Computed values

Q: What does r²SCAN give for Sb-substituted Si3Ge (P-4m2, 3.12% of Ge atoms replaced, dopant density 3.8×10²⁰ cm⁻³) (ordered alloy host, periodically repeated neutral impurities of -42m point symmetry, r2SCAN lattice of the dopant-free host) (remark: not checked against measurements)?
A: The ⟨d_NN⟩ around Sb is 2.564 angstrom, the off-site displacement of the antimony atom is 0.00 angstrom and the avg. NN bond length of the replaced host atom (undoped) is 2.396 angstrom.

Task: estimate the r²SCAN result for heavily doped Ge (Fd-3m) with Sb substituting for 1.85% of the host atoms (8.1×10²⁰ cm⁻³) (periodic doping, neutral charge state, lattice vectors held at pristine r2SCAN values, -43m symmetry at the dopant) (remark: not checked against measurements).
Answer: ⟨d_NN⟩ around Sb 2.624 angstrom, off-site displacement of the antimony atom 0.00 angstrom and avg. NN bond length of the replaced host atom (undoped) 2.458 angstrom